| Compound | Theory | Result |
|---|---|---|
| pyrite-type ZnO2 | hybrid DFT (HSE06) | assured DOS mass m_d* for electrons from HSE06 9.66 m0; min[E_CB2(k) − E_CB1(k)] for k near the CBM (HSE06, up to 5 eV) 0.50 eV; limited conduction-band DOS effective mass from HSE06 9.66 m0 |
| spinel Mg2GeO4 | hybrid DFT (HSE06) | assured DOS mass m_d* for electrons from HSE06 0.35 m0; min[E_CB2(k) − E_CB1(k)] for k near the CBM (HSE06, up to 5 eV) 1.53 eV |